First-principles data

crystal	symmetry	case	functional	remark	result
pair of neutral Re and Pt atoms in vacuum	-	spin-polarized (unrestricted), lowest state found	scalar-relativistic r²SCAN	-	number of spin-up minus spin-down electrons with the atoms 1.6 Å apart 1; number of spin-up minus spin-down electrons with the atoms 1.8 Å apart 5; number of spin-up minus spin-down electrons with the atoms 2 Å apart 5; number of spin-up minus spin-down electrons with the atoms 2.2 Å apart 5
hydroxylated (0001) surface of α-Al$_2$O$_3$ with a bridging OH density of 15.3 nm⁻²	-	Cl atom (in BCl2; bonded to B; accepting an H bond from O; one of 2 alike) of the adsorbed product of the step O-H* + BCl3 → O-BCl2* + HCl, areal coverage of 0.73 per square nanometer	HSE06 ΔSCF on r²SCAN+rVV10 geometries	its lab check passed, but had no case like this; the product may have lower forms	chlorine 2p3/2 ionisation energy referred to the adsorbate-free surface's vacuum level after calibration against a single measured line 204.81 eV
PH$_3$ adsorbed on amorphous Si$_3$N$_4$ with 4.3 NH$_2$ and 4.3 NH per nm²	-	not dissociated, surface concentration 0.86E14 cm-2	r²SCAN+rVV10	not checked against measurements; one small patch, and a learned potential made the glass; the surface is metastable, as it has a lower form	E$_{ads}$ (negative for stable adsorption) -0.34 eV
aqueous cleavage of the Si-O bond of Si(CH2SiH3)(OH)2-OSiH3 (a cluster model of a low-k film or a silane's monolayer) by HF with H3O⁺	-	3 more waters included explicitly, 1 mol dm⁻³ etchant with its components already associated, proceeds associatively	ωB97M-V/C-PCM//B3LYP-D4	this method missed its lab check	free energy of the pre-reaction complex with respect to the isolated reactants at 25 °C 13.7 kJ mol⁻¹; G(TS1) − ΣG(isolated reactants) at 25 °C (Si–F bond formation and 3 H transfers) 66.5 kJ mol⁻¹; relative Gibbs energy of intermediate 1 (adduct, 25 °C, separated reactants = 0) 25.6 kJ mol⁻¹; relative free energy at 25 °C of the adduct formed as the second intermediate, with the sum of the isolated reactants set to zero 21.6 kJ mol⁻¹; G$_{rel}$ of the 3rd TS (H transfer, T = 25 °C, zero at separated reactants) 48.7 kJ mol⁻¹; Gibbs energy of the third reaction intermediate (adduct) minus the summed Gibbs energies of the individual reactants at 25 °C 33.9 kJ mol⁻¹
Si(100)-(2×1), with one H on each dimer atom	-	C atom (in C3H8N; bonded to 3 H and C) of the adsorbed product of the step Si-H* + Hf(NEtMe)4 → Si-NEtMe* + HfH(NEtMe)3, coverage 0.85 per nm²	HSE06 ΔSCF on r²SCAN+rVV10 geometries	the product may have lower forms	carbon 1s ionisation energy referred to the adsorbate-free surface's vacuum level after calibration against a single measured line 289.48 eV
bare (110) face of tungsten	-	reaction HfCp(NMe2)3 → C11H22HfN3* + H* (by C-H scission; HfCp(NMe2)3 = (cyclopentadienyl)tris(dimethylamido)hafnium) at a full inhibitor layer of methanethiol (bound by MeSH → CH3S* + ½ H2; 8.1 per nm²), A = 1.48 nm² per cell	r²SCAN+rVV10	not checked against measurements; a product has no bond to the surface, and might desorb	reaction energy to the adsorbed products, relative to the separated reactants 1.10 eV
hcp Co	P6$_3$/mmc, hexagonal	H hopping between interstitial positions, path: the lowest for long-range travel	PBEsol	-	barrier height for migration 0.62 eV
free-standing (001) slab of polar orthorhombic (Pca21) HfO$_2$ with 3 cation layers	-	polarization along c, 1 F⁻ adsorbed on the positive surface and 1 O replaced by F on the negative surface per 26 Å² cell	HSE06 on r²SCAN+rVV10 geometries	not checked against measurements	surface formation energy (mean of both faces, relative to the crystal and free HF and H2O at 0 K) 1.1 J m-2; relative energy ΔE with the bulk m-phase (P21/c) and isolated HF and H$_2$O at 0 K as reference states 649.9 meV per cation; energy of the uncleaved crystal above the bulk monoclinic phase (space group P21/c) 72.4 meV per cation; formation energy per surface charge pair from the bare film and HF, with H$_2$O as byproduct (negative values are favorable) -3.958 eV; vacuum level step across the film (positive-polarization side minus negative-polarization side) -1.41 eV; ionisation potential shift relative to the clean slab (measured from the bulk valence band maximum, averaged over the two faces) -0.08 eV
gas-phase dissociative ionization e⁻ + InMe2(NSi2H6) → InMe2⁺ + NSi2H6 + 2 e⁻	-	-	CCSD(T)//ωB97X-D3(BJ)	not checked against measurements	thermochemical threshold E$_{th}$(0 K) 9.68 eV
Si in place of one Mo atom 1.7 Å below the Si-terminated hexagonal MoSi2(10-11) surface	-	Si relaxes off the site	r²SCAN+rVV10 on rescaled rev-vdW-DF2 geometries	the same calculation in rev-vdW-DF2 missed its lab check on pure metals	substitutional energy of Si at the Mo site (μ_Si and μ_Mo from the pure solids) 2.22 eV; segregation energy ΔE$_{seg}$ referenced to a like site 4.6 Å beneath the surface (negative values favour this site) -2.35 eV
beryllium- and silicon-codoped wurtzite AlN, with 4.17% and 4.17% of cation sites occupied, respectively	-	cell and ions relaxed to zero stress, single Al$_{44}$Be$_2$Si$_2$N$_{48}$ SQS cell	PBEsol	-	c-axis longitudinal acoustic velocity with piezoelectric stiffening 10.86 km s⁻¹
gas-phase reaction BH2Br → BBr + H2	-	-	transition-state theory on ωB97M-V//PBE0-D3(BJ) with Lindemann falloff	this method missed its lab check on main-group rates	log10 of the first-order rate constant in s⁻¹ at 300 °C under 100 Pa of N$_2$ -22.9
splitting of chemisorbed CH$_3$O into adsorbed CH$_3$ and an oxygen adatom on Si-terminated NiSi$_2$(111)	-	-	r²SCAN+rVV10//rev-vdW-DF2	the same calculation in rev-vdW-DF2 missed its lab check	barrier height from the adsorbed reactant to the transition state 2.51 eV
amorphous SiO2 with one OH group to six Si (modelled as Si36O75H6)	-	reaction Si-OH + HCl → Si-Cl + H2O of one molecule with one Si-OH bond, at one 1.62 Å bond picked as typical, with the attacked Si bonded to 4 O, and the leaving O to 1 H and 1 Si at an angle of 115° to the bond	transition-state theory on r²SCAN+rVV10	not checked against measurements; the glass is a bond-switching model; rough, as the saddle's unstable mode wasn't resolved; leaves out any barrier to the bond's final parting; no tunnelling or back reaction	log10 of the pre-exponential factor in s⁻¹ at 25 °C, including the zero-point contribution 11.1; decadic logarithm of the rate coefficient in s⁻¹ for a molecule in the site neighbouring the bond at 400 °C 3.1; decadic logarithm of the rate in s⁻¹, normalised per bond, with the dissolved molecules in equilibrium with 1 bar of gas at 400 °C -3.5; log10 of the pre-exponential factor in s⁻¹ at 400 °C, including the zero-point contribution 11.5; decadic logarithm of the rate coefficient in s⁻¹ for a molecule in the site neighbouring the bond at 900 °C 6.7; decadic logarithm of the rate in s⁻¹, normalised per bond, with the dissolved molecules in equilibrium with 1 bar of gas at 900 °C 0.1
gas-phase ion-pair formation e⁻ + Ru(cod)(CO) → Ru(cod)⁻ + CO⁺ + e⁻	-	cod: 1,5-cyclooctadiene	PBE0-D3(BJ)//ωB97X-D3(BJ)	not checked against measurements	thermochemical threshold E$_{th}$(0 K) 15.68 eV
Pt_i in amorphous TaN	-	largest-void insertion with ionic relaxation, mean of the per-site values	r2SCAN	a learned potential made the glass	Pt Bader charge at the local minimum -0.89 e; Bader volume of Pt at rest 20.9 Å3; magnetic moment on Pt at its relaxed site 0.0 μB; d$_{min}$(Pt–X) at rest, X = any neighbouring atom 2.26 Å
N on O's site in amorphous Ga-Zn oxide (Ga:Zn = 2:1)	-	at an O site originally bonded to Ga at 1.89 Å, Ga at 1.93 Å, Ga at 1.96 Å	HSE06 (relaxed in HSE06)	a learned potential made the glass; not checked against measurements, and a related check on crystals missed; one site in one model; includes a lasting rearrangement of the glass	effective two-electron correlation energy (U_eff) -0.45 eV
(0001)-oriented WZ Al$_{0.67}$Sc$_{0.33}$N between two shorted SrIrO$_3$(001) electrodes terminated by SrO planes	-	8 cation planes thick, ordered alloy with zigzag chains of the rarer cation, cubic perovskite SrIrO3 strained to fit the film, single domain, polarity named as it started	r²SCAN+rVV10	not checked against measurements	avg. out-of-plane polar cation–anion offset (bulk) 0.50 Å
trigonal LiNbO$_3$	-	Ni interstitial	r2SCAN	-	Bader charge of the Ni atom in charge state +4 1.51 e; Bader charge of the Ni atom in charge state +2 1.23 e; Bader charge of the Ni atom in charge state +1 0.90 e; Bader charge of the Ni atom in charge state 0 0.44 e
gas-phase reaction Zn(vinyl)2 → Zn(vinyl) + vinyl	-	-	r²SCAN-D4//PBE0-D3(BJ)	not checked against measurements	bond dissociation enthalpy at 298 K 318.6 kJ mol⁻¹
gas-phase dissociation GeMe(CF3)⁻ → Ge(CF3) + CH3⁻	-	-	ωB97M-V//ωB97X-D3(BJ)	not checked against measurements	reaction energy for dissociation at 0 K 4.13 eV
gaseous SiH3(SH)	-	name: (sulfanyl)silane	ωB97M-V//ωB97X-D3(BJ)	not checked against measurements; the ion is at best metastable	AEA -0.55 eV; vertical detachment energy of the anion 1.12 eV
gaseous ReS3	-	name: rhenium trisulfide	r²SCAN-D4//ωB97X-D3(BJ)	not checked against measurements	first vertical ionization energy 9.27 eV; adiabatic ionisation energy 9.16 eV; EA_v 3.04 eV; AEA 3.22 eV; vertical detachment energy of the anion 3.27 eV
2H-AlN	-	P replacing N, most favourable atomic arrangement for each defect charge	HSE06	not checked against measurements	lowest principal elastic dipole moment at charge +2 and E$_F$ = E$_v$ (positive sign: defect expands the lattice) 3.9 eV; intermediate principal value of the elastic dipole tensor (positive = expansive) for charge state +2, Fermi level at the VBM 17.7 eV; largest eigenvalue of the defect force-dipole tensor at charge +2, with the Fermi level at the valence band edge (positive when the defect expands the lattice) 31.9 eV
S_Al at the Σ3 (111)[1$\bar{1}$0] STGB in CsCl-type IrAl	-	0.62 nm² per solute atom	RPBE	not checked against measurements; the fracture surfaces are metastable	Rice-Wang change in work of separation per solute atom, solute at its most stable site on either fracture surface (negative if embrittling) -2.80 eV
AlH(acac)(ads) → AlH(ads) + acac(ads) on Rh(111)	-	acac: acetylacetonate	harmonic transition-state theory on optB88-vdW//rev-vdW-DF2	the same calculation in rev-vdW-DF2 missed its lab check on barriers	log₁₀ of the forward rate constant k$_f$ (s⁻¹) at 200 °C -7.1; log₁₀ of the forward rate constant k$_f$ (s⁻¹) at 300 °C -3.9; log₁₀ of the forward rate constant k$_f$ (s⁻¹) at 400 °C -1.7; log10 of the backward rate constant in site⁻¹ s⁻¹ at 300 °C and unit coverages 10.6
amorphous InGaZnO$_4$ with a low mass density of 5.24 g cm⁻³	-	O atom (bonded to 2 In and 1 Ga; 3.35 Å from the defect) at an O vacancy holding one H (charge -1; as H on metal; the missing O was bonded to 1 In, 2 Ga and 1 Zn; nearest metals Zn at 1.6 Å, In at 2.0 Å, Ga at 2.3 Å, In at 3.2 Å and Ga at 3.4 Å)	HSE06 on r²SCAN geometries	such values missed their lab check; a learned potential made the glass; it may ionize in a larger cell; metals trap two of the electrons, and in HSE06 such forms are almost never as stable as charge +1	¹⁷O C_Q 6.42 MHz
4H-CSi	-	carbon divacancy (V$_\text{C}$–V$_\text{C}$), 4H polytype, charge +1, spin 1/2, on the hexagonal site of C and the quasi-cubic site of C, about Cs symmetry, nucleus: Si with 4 C at 1.88 to 1.90 Å, 3.05 Å from the atom with the most spin, mean of 2 alike	HSE06	the isotropic part lacks core polarization	Fermi-contact hyperfine coupling a for silicon-29 -19.7 MHz; ²⁹Si anisotropic hyperfine parameter b (with A∥ = a + 2b) -2.44 MHz
tungsten at the Σ7 (0001) twist grain boundary in hexagonal close-packed ruthenium	-	1.33 nm² per solute atom	RPBE	the same calculation in r2SCAN missed its lab check	segregation energy at the most stable site, relative to a substitutional site in bulk Ru (negative = favorable segregation) -0.15 eV
an interstitial O2 molecule in amorphous In-Zn oxide (In:Zn = 1:2)	-	at a site beside a void where it rests at charge 0 as a triplet O2 molecule, with O bonded to In at 2.62 Å, and O bonded to no metal	HSE06	a learned potential made the glass; not checked against measurements, and a related check on crystals missed; one site in one model	effective two-electron correlation energy (U_eff) 0.29 eV
the fourth transition state in the aqueous cleavage of the Si-N bond of SiH(NH2)2-NHSiH3 (a cluster model of hydrogen-rich nitride or polysilazane) by HF	-	3 further explicit waters, etchant at 1 mol/L, associative path; at this point: H transfer	B3LYP-D4/C-PCM	-	length of the Si–N bond to the leaving group 1.924 Å; imaginary frequency (absolute value) 605 cm⁻¹
aqueous-phase [Hf(CHO$_2$)(OH)$_3$(H$_2$O)$_2$]	-	distorted octahedral, singlet, ligand bound by 1 carboxyl O; ligand, in any protonation state: formate	B3LYP-D4/C-PCM with no outer waters	-	Hf–O coordination distance for the bound carboxyl group 2.182 Å; length of the shortest Hf–OH bond 2.000 Å; greatest hafnium–oxygen distance to coordinated OH⁻ 2.006 Å; shortest hafnium–water bond length 2.302 Å; max. hafnium–water bond length r(Hf–O$_w$) 2.340 Å